Calculated properties

* reaction Al(C2H5)(MeCp)* → Al(MeCp)* + C2H5* on Al/Sc-terminated Al3Sc(111): rev-vdW-DF2 (remark: this method puts whole depositions too far uphill) reaction energy with each species adsorbed separately -0.14 eV
* amorphous 1:1:2 indium-gallium-zinc oxide, Zn atom (bonded to 4 O; 3.99 Å from the defect) at an O vacancy (charge 0; the missing O was bonded to 1 In, 1 Ga and 2 Zn; nearest metals Zn at 1.6 Å, Zn at 1.7 Å, In at 2.1 Å, Ga at 2.9 Å and Ga at 3.7 Å): LAK on r²SCAN geometries (remark: such values missed their lab check; a learned potential made the glass; includes a lasting rearrangement of the glass) zinc-67 quadrupolar coupling C_Q -32.8 MHz
* 2H-WS₂ (P6₃/mmc), C(W) defect, growth conditions chosen to minimise the dopant's formation energy, chemical potentials of 0 eV (C) and -2.74 eV (W) referenced to the elements: r²SCAN+rVV10 with HSE06 band edges (remark: the defect may not keep this charge in a larger cell; not checked against measurements) charge-state +2 formation energy (EF at the VB maximum) 6.11 eV
* ZrSiO₄ glass, reaction Si-O + H2O → Si-OH + H-O of one molecule with one Si-O bond, one site chosen for a low-lying TS, bond length 1.67 Å, attacked Si neighbors: 4 O, leaving O neighbors: 1 Si + 2 Zr, angles to the bond: 98°, 105°: transition-state theory on r²SCAN+rVV10 (remark: not checked against measurements; a learned potential made the glass; other bonds change too; the search is unsure in glasses with a metal; rough, as the saddle's unstable mode wasn't resolved; no tunnelling or back reaction) log10(r/s⁻¹) for the per-bond rate r at 400 °C and an equilibrium gas pressure of 1 bar 4.5, log10(r/s⁻¹) for the per-bond rate r at 900 °C and an equilibrium gas pressure of 1 bar 4.6
* an isolated pair of neutral Kr and Ir atoms, lowest electronic state found, head-on collision, by centre-of-mass energy: scalar-relativistic ωB97M-V (remark: not checked against measurements) apsis of the collision at 300 eV 0.941 Å, apsis of the collision at 1000 eV 0.696 Å, apsis of the collision at 3000 eV 0.512 Å
* a free-standing (011) film of 8 cation layers cut from polar orthorhombic (Pca21) ZrO2, polar axis c, 1×2 cell, with 3 × (F⁻ added on the positive face and O replaced by F on the negative face) per 76 Å² cell: PBEsol on r²SCAN+rVV10 geometries (remark: not checked against measurements; it may have no barrier to the lower form; only metastable) vacuum level on the side the polarization points toward minus that on the opposite side 0.37 eV
* interface model of monoclinic HfO₂(001) on a-SiO₂, O atom (bonded to 1 Si at 1.64 Å and 2 Hf at 2.15 to 2.19 Å; 2.4 Å from the defect's centre; 0.2 Å into the amorphous SiO2 from the interface) at an O vacancy (charge -1; spin moment 1 μB; 0.5 Å into the monoclinic HfO2 from the interface) in a stack: r²SCAN ΔSCF on HSE06 geometries (remark: atoms' shifts narrowly missed their lab check; one small model of the interface; the mean of any spin-split line) O 1s CLS vs. the same atom with the defect absent -0.47 eV
* ferroelectric SrBi₂Ta₂O₉, Hᵢ defect, each chemical potential set to the energy per atom of the pure element: HSE (remark: a lower state may be missing; not checked against measurements) defect formation enthalpy with the Fermi energy at midgap -0.97 eV, most stable charge state with the Fermi level at midgap 1 e, charge-state +1 formation energy (EF at the VB maximum) -2.86 eV
* the reaction NH2* + O* → NH* + OH* on Si-terminated tetragonal WSi2(112): RPBE//rev-vdW-DF2 (remark: not checked against measurements; the surface itself rearranges) reaction energy with each species adsorbed separately 0.09 eV
* otherwise H-covered Si(001)-2×1, reaction SbH3(g) → SbH2* + H* (dissociative adsorption) at the two atoms of one dimer (bare Ge and bare Ge), 2.36 nm² cell: transition-state theory on rev-vdW-DF2//r²SCAN+rVV10 (remark: r2SCAN+rVV10 missed its lab check on barriers) base-10 logarithm of the rate constant (s⁻¹) at 800 °C, with the adsorbed state as the initial state 10.1, base-10 logarithm of the rate constant (s⁻¹) at 1000 °C, with the adsorbed state as the initial state 10.4
* amorphous In-Zn-O with In:Zn = 2:1, In atom (bonded to 6 O; 2.74 Å from the defect) at an O vacancy holding two H (charge +2; as one H on metal and a hydroxyl; the missing O was bonded to 2 In and 2 Zn; nearest metals In at 2.0 Å, Zn at 2.1 Å, In at 2.7 Å, Zn at 3.3 Å and Zn at 3.4 Å): HSE06 on r²SCAN geometries (remark: such values missed their lab check, which had only other elements; a learned potential made the glass; the sign means little, as η is near 1) nuclear quadrupole interaction constant C_Q(¹¹⁵In) -177 MHz
* monoclinic MoOF₄ (P2₁/c): RPBE//rev-vdW-DF2 (remark: not checked against measurements; has imaginary modes) harmonic free energy of formation at 200 °C from solid Mo and O₂ gas at 1 bar and F₂ gas at 1 bar -2.056 eV/atom, harmonic free energy of formation at 300 °C from solid Mo and O₂ gas at 1 bar and F₂ gas at 1 bar -1.993 eV/atom, harmonic free energy of formation at 400 °C from solid Mo and O₂ gas at 1 bar and F₂ gas at 1 bar -1.931 eV/atom
* isolated neutral Li–Pt diatomic system, lowest state found, referenced to the free atoms: scalar-relativistic LDA (remark: not checked against measurements; lacks spin-orbit coupling, which matters here) E_int at R = 0.7 Å 121.7 eV, E_int at R = 0.8 Å 71.97 eV, E_int at R = 0.9 Å 42.66 eV, E_int at R = 1 Å 25.11 eV, E_int at R = 1.1 Å 14.53 eV, E_int at R = 1.2 Å 8.107 eV
* L12 TaRh₃, r2SCAN-relaxed structure: PBEsol + Boltzmann transport with a constant mean free path (remark: the same calculation in r2SCAN missed its lab check) ordinary RH at 295 K (low-field limit, negative if electron-like) 1.01 ×10⁻¹⁰ m³/C
* wurtzite AlN containing 4.17 at.% dysprosium relative to total cations, fully relaxed Al₄₆Dy₂N₄₈ supercell, one special quasi-random structure: r²SCAN+rVV10 effective coordination number of aluminum 4.0, average bond length of Al 1.894 Å, effective coordination number of dysprosium 4.0, average bond length of Dy 2.183 Å, effective coordination number of nitrogen 3.9, average bond length of N 1.897 Å
* bare W(110), reaction HfCl4 → HfCl3* + Cl* at a full inhibitor layer of C6H6 (bound by C6H6 → C6H5* + ½ H2; 2.7 per nm²), 1.48 nm² cell: r²SCAN+rVV10 (remark: not checked against measurements; from a constrained structure, not a true saddle; the top may be a constrained point on the way into the layer) TS energy relative to separated reactants -0.55 eV, ETS(inhibited) − ETS(uninhibited), each at its best site 2.47 eV